Computed values

Q: What does PBE give for Ba2SI2 [Ibam] (-1.5% [010] uniaxial strain)?
A: The E(ε) − E(0) is 0.858 meV atom⁻¹ and the longitudinal stress in uniaxial tension (+) or compression (−) is -0.396 GPa.

Task: estimate the PBE result for SrZrO3 [Imma] (-2.4% biaxial strain in the (001) plane, other dimensions held).
Answer: E(ε) − E(0) 18.26 meV atom⁻¹ and average in-plane stress (tensile positive) -8.826 GPa

Task: estimate the PET-OMat-S (machine-learned potential) result for cubic TiC (+0.75% (001) biaxial strain).
Answer: E(ε) − E(0) 1.819 meV atom⁻¹ and average in-plane stress (tensile positive) 3.783 GPa

Q: What does MACE-MPA-0 (machine-learned potential) give for Al4HfZrC5 [R3m] (+1.5% [11-20] uniaxial strain)?
A: The E(ε) − E(0) is 2.372 meV atom⁻¹ and the longitudinal stress in uniaxial tension (+) or compression (−) is 4.116 GPa.

Task: estimate the PET-OMAD-S (machine-learned potential) result for NiSe [Fm-3m] (+0.5% (001) biaxial strain).
Answer: E(ε) − E(0) 0.679 meV atom⁻¹ and average in-plane stress (tensile positive) 1.431 GPa

Task: estimate the MACE-MPA-0 (machine-learned potential) result for BaSrSb4O12 [P2/m] (+0.75% uniaxial strain along [100]).
Answer: E(ε) − E(0) 0.427 meV atom⁻¹ and longitudinal stress in uniaxial tension (+) or compression (−) 1.168 GPa

Task: estimate the PBEsol result for Al6MoO12 [R-3] (shear strain of +2.25% between the [11-20] and [1-100] directions).
Answer: E(ε) − E(0) 1.769 meV atom⁻¹ and shearing stress 2.795 GPa

Task: estimate the PBE result for YScSi2O7 [C2] (+0.5% (001) biaxial strain).
Answer: E(ε) − E(0) 0.347 meV atom⁻¹ and average in-plane stress (tensile positive) 1.075 GPa